Computed values

At the ωB97M-V/SMD//B3LYP-D4 level, the reaction of the F⁻ anion with Sc(OH)2(H2O)–NHSc(OH)2(H2O) (model compound for ScN) that cleaves the Sc–N linkage in water (3 additional explicit H₂O, etchant at 1 mol L⁻¹, path starting with binding of the new group at the metal center) (remark: this method missed its lab check; includes the metal's uptake of water; the metal may hold too few waters; forms with a further bridge, which can be much lower, were left out) shows a relative Gibbs energy of the pre-reactive complex (25 °C, separated reactants as zero) of -50.6 kJ/mol, a first transition-state free energy referenced to the reactants at infinite separation (scandium–fluorine bond formation, 25 °C) of -23.5 kJ/mol and a G(product complex) − G(separated reactants) at 25 °C of -139.8 kJ/mol.

According to LC-ωPBE-D3(BJ)/SMD//B3LYP-D4, the aqueous-phase reaction of two molecules of HF with the Si model cluster Si(SiH3)2(OH)-SiH3 that breaks the Si–Si bond (associative reaction path, 1 M etchant as a preformed complex, 3 added explicit waters) (remark: this method missed its lab check) has a relative Gibbs energy of the pre-reactive complex (25 °C, separated reactants as zero) of 26.8 kJ/mol.

According to ωB97M-V/SMD//B3LYP-D4, the aqueous cleavage of the Si-O bond of SiF-O at a corner of the cube Si8O12, whose other corners bear H (a cluster model of SiO2) by HF with H3O⁺ (3 further explicit waters, etchant at 1 mol/L, its parts already together, associative path) (remark: this method missed its lab check) has a relative Gibbs energy of the pre-reactive complex (25 °C, separated reactants as zero) of 35.1 kJ/mol, a ΔG at 25 °C from the separated reactants to the first transition state (Si–F bond formation with hydrogen transfer) of 75.7 kJ/mol, a Gibbs free energy of the intermediate (adduct) relative to the separated reactants at 25 °C of 60.0 kJ/mol, a Gibbs energy of the Si–O cleavage/H-transfer transition state TS2 at 25 °C relative to the reactants at infinite separation of 63.3 kJ/mol and a G(product complex) − G(separated reactants) at 25 °C of 22.4 kJ/mol.

According to ωB97M-V/C-PCM//B3LYP-D4, the aqueous oxidation of the Si-Si bond of SiF3-SiH2BH3⁻ (a cluster model of boron-doped silicon) by HO2⁻ (3 additional explicit water molecules, 1 M etchant, stepwise oxidation) (remark: this method missed its lab check; continuum solvation is poor at so high a charge) has a relative Gibbs energy of the pre-reactive complex (25 °C, separated reactants as zero) of 30.2 kJ/mol, a Gibbs free energy of the intermediate (adduct) relative to the separated reactants at 25 °C of -16.8 kJ/mol, a G_rel of TS2 (Si–O formation + Si–Si scission + O–O scission + H transfer, 25 °C, zero at isolated reactants) of 21.7 kJ/mol and a G(product complex) − G(separated reactants) at 25 °C of -579.1 kJ/mol.

According to ωB97M-V/C-PCM//B3LYP-D4, the reaction of the F⁻ anion with Si(OSiH3)F2–OSiH3 (model compound for SiO2) that cleaves the Si–O linkage in water (with 1 more explicit water and 1 M etchant, adduct-forming associative path) (remark: this method missed its lab check; with so few waters the separated reactants lie too high, so the etchant seems too reactive) has a relative Gibbs energy of the pre-reactive complex (25 °C, separated reactants as zero) of 19.2 kJ/mol, a first transition-state free energy referenced to the reactants at infinite separation (silicon–fluorine bond formation, 25 °C) of 35.6 kJ/mol, a free energy of intermediate 1 (adduct) at 25 °C with respect to the separated reactants of -49.8 kJ/mol, a ΔG of the second intermediate vs. separated reactants (adduct, 25 °C) of -22.2 kJ/mol, a ΔG(TS3, Si–O cleavage + H transfer) vs. separated reactants at 25 °C of 32.8 kJ/mol and a G(product complex) − G(separated reactants) at 25 °C of -43.6 kJ/mol.

At the ωB97M-V/C-PCM//B3LYP-D4 level, the hydrolytic cleavage by H3O⁺(aq) of the Si–O bond in Si(OH)2F-OH (3 additional explicit water molecules, 1 M etchant, associative mechanism) (remark: this method missed its lab check; probably too high, as the hydronium must stay beside the bond) shows a relative Gibbs energy of the pre-reactive complex (25 °C, separated reactants as zero) of 35.4 kJ/mol, a free energy of intermediate 1 (adduct) at 25 °C with respect to the separated reactants of 75.2 kJ/mol, a ΔG of the second intermediate vs. separated reactants (adduct, 25 °C) of 63.0 kJ/mol, a ΔG(INT3, adduct) vs. separated reactants at 25 °C of 74.5 kJ/mol, a TS4 Gibbs energy ΔG referenced to the separate reactants at 25 °C (Si–O bond rupture) of 66.4 kJ/mol and a G(product complex) − G(separated reactants) at 25 °C of 33.0 kJ/mol.

At the r2SCAN-D4/SMD//B3LYP-D4 level, the aqueous cleavage of the Si-O bond of Si(OH)3-OC(O)CH3 (a cluster model of deposited SiO2) by HF with H3O⁺ (associative reaction path, 1 M etchant as a preformed complex, 3 added explicit waters) (remark: this method missed its lab check) shows a relative Gibbs energy of the pre-reactive complex (25 °C, separated reactants as zero) of 19.8 kJ/mol, a ΔG at 25 °C from the separated reactants to the first transition state (Si–F bond formation with hydrogen transfer) of 44.0 kJ/mol, a Gibbs free energy of the intermediate (adduct) relative to the separated reactants at 25 °C of 6.5 kJ/mol and a G(product complex) − G(separated reactants) at 25 °C of -16.8 kJ/mol.